DFT results

## Ca3Ir2Zn (R-3c)
DFT-r2SCAN results
absorptive part of the interband relative permittivity at 0.5 eV: 9.8
absorptive part of the interband relative permittivity at 0.75 eV: 8.6
absorptive part of the interband relative permittivity at 1 eV: 11
absorptive part of the interband relative permittivity at 1.25 eV: 13
absorptive part of the interband relative permittivity at 1.5 eV: 16
absorptive part of the interband relative permittivity at 2 eV: 11

## Th3Tl5 (Cmcm)
DFT-r2SCAN results
absorptive part of the interband relative permittivity at 0.5 eV: 69
absorptive part of the interband relative permittivity at 0.75 eV: 51
absorptive part of the interband relative permittivity at 1 eV: 47
absorptive part of the interband relative permittivity at 1.25 eV: 39
absorptive part of the interband relative permittivity at 1.5 eV: 31
absorptive part of the interband relative permittivity at 2 eV: 26